Formula & System & Theory & Remark & A_iso(C1̄3) at the site of maximum spin density, q = +1 [MHz] \\
\hline
interstitial C defect in the near-interface region of a SiO₂/4H-SiC(112̄0) stack & 6.4 Å into the 4H-SiC from interface 1, bonded to 1 C + 2 Si at charge +2, bonded to 1 C + 3 Si at charge -2 & HSE06 hybrid DFT & one site in one model; this method missed its lab check & 23.2 \\